DFT results

rev-vdW-DF2 gives the band of the symmetric N-H stretch of weakly hydrogen-bonded NH2 bonded to Hf and Si (2 modes per cell) at the reacting site after the step N-H* + N-HfCl3* → (N)2HfCl2* + HCl (earlier: HfCl4 binds at N-H and loses Cl as HCl) on β-Si3N4(0001) with surface densities of 6.0 nm⁻² for NH2 and 6.0 nm⁻² for NH (cell area 1.5 nm²) (remark: not checked against measurements; the product may have lower forms) a per-cell infrared absorption intensity for light polarized normal to the surface of 3.6 km/mol. rev-vdW-DF2 predicts that the band of the symmetric stretch of H bonded to Mo and Si (mixed with the antisymmetric stretch of H bonded to Mo and Si; one mode per cell) at the reacting site after the step SiH2Cl* → SiH2* + Cl* (earlier: SiH2Cl2 dissociates at its bond to Cl) on clean Mo(110) (cell area 1.1 nm²) (remark: not checked against measurements; the product may have lower forms) has a per-cell infrared absorption intensity for light polarized normal to the surface of 8.2 km/mol.